Q: What does RPA, on RPBE's structures give for the (0001) 1T-TiSe2 surface in No. 164 (sites: 1)?
A: The H adsorption energy (RPA) is 0.81 eV.

Task: estimate the RPA, on RPBE's structures result for the (102) tetragonal Pt2ZnAl surface in No. 123.
Answer: H adsorption energy (RPA) -0.25 eV

Task: estimate the RPA, on RPBE's structures result for the (110) L21 Co2TiAl surface (sites: 1).
Answer: H adsorption energy (RPA) -0.87 eV

Task: estimate the RPA, on RPBE's structures result for the (0001) hexagonal Zr3GaC2 surface in No. 194 (sites: 1).
Answer: H adsorption energy (RPA) -1.35 eV